Computed values

* fluorite-type PtAl2 in Fm-3m, V substituting for Pt, 1 in 8: TM substitution energy E_sub 4.41 eV
* FrAsTeO6 in No. 149, neutral lithium at an interstitial site (Li_i), periodic cell with 27 atoms: r²SCAN calculated widest band gap in the vicinity of the Fermi level 3.121 eV, calculated E_LUMO − E_HOMO 0.000 eV
* Ba2Y2Ge2O in No. 139, (100)-oriented surface, 11.6-Å-thick slab: optB88-vdW calculated energy band gap 0.00 eV
* Sr8Te3SeH8 in No. 12: PET-OMat-S (machine-learned potential) ΔEf -1.05 eV per atom
* UNi2Ge2 in No. 139, yttrium incorporated on the uranium sublattice (Y_U), 1 of 6 replaced: PBEsol substitution energy E_sub -1.77 eV
* MgIn8 in No. 139: HISS (remark: doubtful) electronic density of states near the Fermi level (within about 0.4 eV) 0.405 states/eV per atom
* VCo3, (0001) thin film, approximately 14 Å thick: r²SCAN (remark: doubtful) net magnetic moment μ 0.53 μ_B/atom
* Sc5SnBi4 in No. 87, arsenic incorporated on the bismuth sublattice (As_Bi), 1 of 12 replaced: r2SCAN+SOC electronic density of states near the Fermi level (within about 0.4 eV) 0.318 states/eV per atom
* HfTi5N6 in No. 123, sulfur incorporated on the nitrogen sublattice (S_N) (site 3 of 4), 1 of 24 replaced: HSE03 electronic density of states near the Fermi level (within about 0.4 eV) 0.341 states/eV per atom
* Pd5Al3 in No. 55: rev-vdW-DF2 electronic density of states near the Fermi level (within about 0.4 eV) 0.335 states/eV per atom
* Ca3PtGa3Sn2 in No. 157: r²SCAN unit-cell parameter a 7.245 angstrom, unit-cell edge length c 4.452 angstrom
* Hf2ZrCo4Si4 in No. 71, neutral hydrogen at an interstitial site (H_i), relative to the pure elements, supercell of 33 atoms: HSE06 (remark: doubtful: it includes the strain energy of another functional's geometry) formation energy E_f 0.06 eV